DFT results

- BaSr₂Al₂Sn₂ (Immm, #71): PBEsol + spin-orbit coupling TCR at 300 K 0.35 % per K, ρ(77 K) 12 μΩ·cm, ρ_wire (8 nm, 300 K, best of three axes) 54 μΩ·cm, current-weighted carrier mean free path ℓ (300 K) 7.5 nm, Drude lifetime τD at T = 300 K 15 fs, electronic thermal conductivity from the Wiedemann–Franz law at 300 K 11 W/mK
- Ca₂Pt₂Ga (C2/c, #15): r²SCAN TCR at 300 K 0.35 % per K, ρ(77 K) 7.3 μΩ·cm, ρ_wire (8 nm, 300 K, best of three axes) 56 μΩ·cm, current-weighted carrier mean free path ℓ (300 K) 14 nm, Drude lifetime τD at T = 300 K 19 fs, electronic thermal conductivity from the Wiedemann–Franz law at 300 K 18 W/mK
- Ti3GaC2 (P63/mmc): r²SCAN TCR at 300 K 0.41 % per K, ρ(77 K) 2.4 μΩ·cm, ρ_wire (8 nm, 300 K, best of three axes) 25 μΩ·cm, current-weighted carrier mean free path ℓ (300 K) 10 nm, Drude lifetime τD at T = 300 K 20 fs, electronic thermal conductivity from the Wiedemann–Franz law at 300 K 38 W/mK
- Pt5AgSi (P4/mmm): r²SCAN TCR at 300 K 0.35 % per K, ρ(77 K) 2.7 μΩ·cm, ρ_wire (8 nm, 300 K, best of three axes) 25 μΩ·cm, current-weighted carrier mean free path ℓ (300 K) 7.9 nm, Drude lifetime τD at T = 300 K 10 fs, electronic thermal conductivity from the Wiedemann–Franz law at 300 K 55 W/mK